| formula | system | functional | remark | C_Q (e²qQ/h) of ⁷¹Ga [MHz] | asymmetry parameter η of the electric field gradient tensor |
|---|---|---|---|---|---|
| a-InGaZnO$_{4}$ | Ga atom (bonded to 4 O; 3.05 Å from the defect) at interstitial H (charge +1; as a hydroxyl; nearest metals In at 2.4 Å, In at 2.6 Å, Ga at 2.9 Å, In at 3.0 Å and Ga at 3.1 Å) | r²SCAN | such values missed their lab check; a learned potential made the glass | -23.0 | 0.34 |